Computed values

MACE-MPA-0 (machine-learned potential) run on ScPdNiGa [F-43m, no. 216] (remark: without LO-TO splitting) finished: highest-frequency Γ mode without LO–TO splitting = 223 1/cm
PET-OMat-S (machine-learned potential) run on ZrIrZn5 [P4/mmm] (remark: without LO-TO splitting) finished: highest-frequency Γ mode without LO–TO splitting = 245 1/cm
PET-OMAD-S (machine-learned potential) run on ordered PbSnMg₀.₅Cd₀.₅Te₃ [C2, no. 5] (remark: without LO-TO splitting) finished: highest-frequency Γ mode without LO–TO splitting = 182 1/cm
r²SCAN run on InAl11O17 [P63/mmc], +2% biaxial strain in the (10-10) plane, other dimensions held (remark: without LO-TO splitting) finished: highest-frequency Γ mode without LO–TO splitting = 939 1/cm
r²SCAN run on Ca₂GaSe₄ [P2₁/c, no. 14] (remark: without LO-TO splitting) finished: highest-frequency Γ mode without LO–TO splitting = 285 1/cm
GGA-PBEsol run on Ta7Ru [Im-3m] (remark: without LO-TO splitting) finished: highest-frequency Γ mode without LO–TO splitting = 184 1/cm
PET-OMat-S (machine-learned potential) run on Ti₂Mo₈AlNi [P-1, no. 2] (remark: without LO-TO splitting) finished: highest-frequency Γ mode without LO–TO splitting = 330 1/cm
optB88-vdW run on SnTe2 [P-3m1] (remark: without LO-TO splitting) finished: highest-frequency Γ mode without LO–TO splitting = 129 1/cm
EAM (force field) run on ordered W₁.₅Mo₁.₅Ni [P4mm, no. 99] (remark: without LO-TO splitting) finished: highest-frequency Γ mode without LO–TO splitting = 195 1/cm
LDA run on COSe [R3m, no. 160], +3% biaxial strain in the (10-10) plane (remark: without LO-TO splitting) finished: highest-frequency Γ mode without LO–TO splitting = 1986 1/cm
SevenNet-l3i5 (machine-learned potential) run on Ta3Mn5Co3Zn [P3m1] (remark: without LO-TO splitting) finished: highest-frequency Γ mode without LO–TO splitting = 325 1/cm
EAM (force field) run on FeCo₁₀Ni [Pmm2, no. 25] (remark: without LO-TO splitting) finished: highest-frequency Γ mode without LO–TO splitting = 317 1/cm